Calculated properties

- Ni-Ag-In compound NiAg₂In [I4/mmm, tetragonal], in the unit cell of AuAg₂In: MACE-MPA-0 (machine-learned potential) lowest ω_opt(Γ) (< 0 if imaginary) 36.47 cm⁻¹
- YTlSe2 [P63/mmc]: PET-OMat-S (machine-learned potential) lowest ω_opt(Γ) (< 0 if imaginary) 31.15 cm⁻¹
- magnesium gallium hafnium oxide MgGa₂HfO₆ [R3, rhombohedral]: r2SCAN meta-GGA lowest ω_opt(Γ) (< 0 if imaginary) 144.2 cm⁻¹
- TiPtNiZn [I-4m2], -2.25% uniaxial strain along [100]: DFT (PBEsol) lowest ω_opt(Γ) (< 0 if imaginary) 144.8 cm⁻¹
- V-Co-Zn compound VCo₂Zn [P4/mmm, tetragonal], sheared by +1.5% between the [110] and [001] axes: r2SCAN meta-GGA lowest ω_opt(Γ) (< 0 if imaginary) 180.1 cm⁻¹
- Lu-Zr-In compound Lu₂ZrIn [P4/mmm, tetragonal], in the unit cell of Sc₂ZrIn: HISS lowest ω_opt(Γ) (< 0 if imaginary) 95.60 cm⁻¹
- niobium nitride NbN [I4₁md, tetragonal], +2.4% biaxial strain parallel to (001): DFT (PBEsol) lowest ω_opt(Γ) (< 0 if imaginary) 212.8 cm⁻¹
- CsIO₃ [R3m, rhombohedral]: r2SCAN meta-GGA lowest ω_opt(Γ) (< 0 if imaginary) 78.46 cm⁻¹, average electronic part of the relative permittivity 3.189, isotropically averaged refractive index n(λ → ∞) 1.786, extraordinary minus ordinary refractive index -0.115
- α′-CoFe, +1.2% biaxial strain parallel to (110): MEAM (force field) lowest ω_opt(Γ) (< 0 if imaginary) 264.5 cm⁻¹
- Ga₂Al₂P₃Sb [C2, monoclinic], P = 6 GPa: r2SCAN meta-GGA lowest ω_opt(Γ) (< 0 if imaginary) 89.86 cm⁻¹
- B20 RuGe [P2₁3, cubic], uniaxially strained by +1% along [110]: r2SCAN meta-GGA lowest ω_opt(Γ) (< 0 if imaginary) 118.7 cm⁻¹
- Ga2AlBAs4 [R3m]: r2SCAN meta-GGA lowest ω_opt(Γ) (< 0 if imaginary) 56.19 cm⁻¹
- strontium gold phosphide Sr₂AuP [Fm-3m, cubic]: SOGGA11 lowest ω_opt(Γ) (< 0 if imaginary) 64.18 cm⁻¹, extraordinary minus ordinary refractive index 0.000
- K₃H₂F [I4/mmm, tetragonal]: vdW-DF lowest ω_opt(Γ) (< 0 if imaginary) 79.84 cm⁻¹
- yttrium lutetium aluminum oxide Y₂LuAlO [P4/mmm, tetragonal], P = 10 GPa: HSE06 hybrid DFT lowest ω_opt(Γ) (< 0 if imaginary) 134.1 cm⁻¹
- barium silver silicide BaAg₂Si₂ [I4/mmm, tetragonal]: DFT-LDA lowest ω_opt(Γ) (< 0 if imaginary) 74.81 cm⁻¹
- AgPt5 [C2/m]: HSE06 hybrid DFT lowest ω_opt(Γ) (< 0 if imaginary) 72.04 cm⁻¹
- hafnium molybdenum nitride HfMoN₂ [Pmma, orthorhombic]: DFT (PBEsol) lowest ω_opt(Γ) (< 0 if imaginary) 129.3 cm⁻¹, e-ph coupling constant 0.291, electronic mean free path at room temperature 8.123 nm
- Zr5Al [Cmmm], on the lattice of Zr5In: PET-OMat-S (machine-learned potential) lowest ω_opt(Γ) (< 0 if imaginary) 95.47 cm⁻¹
- BaLaNi2As2 [P-3m1]: PET-OMat-S (machine-learned potential) lowest ω_opt(Γ) (< 0 if imaginary) 67.82 cm⁻¹
- CsCaInBr₂Cl₄ [C2, monoclinic]: r2SCAN meta-GGA lowest ω_opt(Γ) (< 0 if imaginary) 31.19 cm⁻¹, average electronic part of the relative permittivity 2.557, isotropically averaged refractive index n(λ → ∞) 1.599
- Ba-Al-Au-Ga compound BaAlAu₂Ga [I-4m2, tetragonal]: DFT (PBEsol) lowest ω_opt(Γ) (< 0 if imaginary) 62.22 cm⁻¹, phonon-limited in-plane resistivity ρab at room temperature 24.51 μΩ cm, e-ph resistivity at room temperature (I ∥ c) 55.94 μΩ cm, e-ph coupling constant 0.718, electronic mean free path at room temperature 4.555 nm
- Fe-Pd compound FePd₃ [I4/mmm, tetragonal]: r2SCAN meta-GGA lowest ω_opt(Γ) (< 0 if imaginary) 137.4 cm⁻¹
- Nb-Ni compound NbNi₂ [Immm, orthorhombic], +3.6% biaxial strain parallel to (001): DFT (PBEsol) lowest ω_opt(Γ) (< 0 if imaginary) 149.0 cm⁻¹